DFT results

[PET-OMat-S (machine-learned potential)] Ti5Ta [#38] (remark: without LO-TO splitting): highest phonon wavenumber at q = 0 (without LO–TO splitting) = 223 1/cm
[LAK] AgF, sheet, -1% biaxial strain in its plane: ionisation energy = 5.24 eV
[r²SCAN] VAu7 [#139]: mean atomic volume = 17.3 Å3/atom
[PET-OMat-S (machine-learned potential)] KNaMnH6 [#119]: mean atomic volume = 13.4 Å3/atom
[r²SCAN] Pd7PbP2 [#139], +2.4% biaxial strain in the (001) plane: mean atomic volume = 16.4 Å3/atom
[GGA-PBEsol] NbTi2Si2C5 [#156]: frequency of the lowest Γ-point optical mode (negative values denote imaginary frequencies) = 62.99 1/cm
[GGA-PBEsol] IrSbTe [#31]: mean atomic volume = 22.8 Å3/atom
[r2SCAN+D4] C6H2B2Cl2O4 [#2], at 2 GPa (remark: doubtful): hole effective mass (harmonic mean over directions) = 1.479 m_e
[HSE06+D3] IF3 [P-1]: average distance from the F site to its first coordination shell = 2.087 Å
[vdW-DF] Ca4PtAg [#15], +1.6% biaxial strain in the (001) plane: mean density of states in a window of roughly ±0.4 eV centred on EF = 0.641 states/eV per atom
[MACE-MPA-0 (machine-learned potential)] YHfPt2 [#123] (remark: without LO-TO splitting): highest phonon wavenumber at q = 0 (without LO–TO splitting) = 142 1/cm
[HISS] K2Li2HfS4 [#12]: computed Eg = 2.90 eV
[r²SCAN] LaMnAl6 [P4/mmm], spins ferromagnetic: lattice parameter a = 4.273 Å, lattice parameter c = 8.581 Å, mass density = 3.770 g/cc, mean nearest-neighbour (NN) spacing = 2.649 Å
[LDA] YV2Al4 [#139]: mean density of states in a window of roughly ±0.2 eV centred on EF = 0.634 states/eV per atom
[r2SCAN-L] In2Al2NAs3 [#38], +6.75% shear strain between [100] and [001]: E_strain = 12.01 meV atom⁻¹, tangential stress = 2.618 GPa
[WC] CuCdGe2As4 [#82], -1.2% biaxial strain in the (001) plane: computed Eg = 0.00 eV